HSE06 on r2SCAN+rVV10 geometries predicts that wurtzite Al0.75Sc0.25N with Gd on 12.5% of the cation sites (stress-free, one quasi-random Al30Sc12Gd6N48 cell, uniform polarization reversal through the layered hexagonal structure) (remark: 4f levels left out) has a calculated band-gap energy (at the transition state) of 2.57 eV.

RPBE//rev-vdW-DF2 gives the dissociation of adsorbed PH₂ into adsorbed PH and H on Mo(110) a transition-state energy relative to the adsorbed reactant of 0.01 eV.

r2SCAN ΔSCF on r2SCAN+rVV10 geometries predicts that an F atom (in C5HF6O2; bonded to C; one of 6 alike) of reacted hexafluoroacetylacetone (enol) (split into C5HF6O2 (on Al) and H (on O)) on clean α-Al₂O₃(0001) (coverage 0.73 per nm²) (remark: not checked against measurements; other products may be lower) has a F 1s core-level shift vs. C-bonded F lying 1.34 Å from its non-hydrogen neighbour in gaseous Hhfac of -0.63 eV, an initial-state part of the F 1s shift (relative to F bonded to C in gaseous Hhfac, 1.34 Å from its heavy neighbour) of 0.12 eV and a final-state (screening) part of the F 1s shift (relative to F bonded to C in gaseous Hhfac, 1.34 Å from its heavy neighbour) of -0.75 eV.

DD-PBE0 gives oxygen vacancy (V_O) in amorphous indium gallium zinc oxide with In:Ga:Zn = 1:3:6 (mean over sites, Fermi level at the conduction band minimum, against ½O2) (remark: a learned potential made the glass; not checked against measurements; some of its traps are shallow in r2SCAN, and may ionise in a larger cell) a formation energy in charge state 0 of 3.74 eV.